Crystal  Symmetry  Case  Functional  Result
RhPt8  I4/mmm  -  r²SCAN+SOC  density of states within about 0.2 eV of the Fermi energy 1.654 states/eV per atom
AlNaSe2  #122  -  PBEsol  static dielectric constant 8
In2B2PAs3  #8  +1.5% equibiaxial strain in (010), other strain components zero  r2SCAN  elastic strain energy 5.720 meV/atom; direction-averaged in-plane stress σip (positive for tension) 3.095 GPa
WTa3S6  #146  +1.6% uniaxial deformation along [11-20]  PET-MAD-S 1.6 (machine-learned potential)  elastic strain energy 1.566 meV/atom; uniaxial stress (tension positive) 1.683 GPa
Al2Ag8P  #12  in the unit cell of Pd8Al2P  r2SCAN  density of states within about 0.4 eV of the Fermi energy 0.282 states/eV per atom
Ir7Mn  #139  -  HSE06  calculated E_gap 0.0 eV
AgRuF6  #148  -2.4% uniaxial deformation along [0001]  r2SCAN  largest single-site spin moment (m_max) 2.097 Bohr magnetons
CdTi2I4  #12  -  PBEsol  cell volume per atom 32 Å³ per atom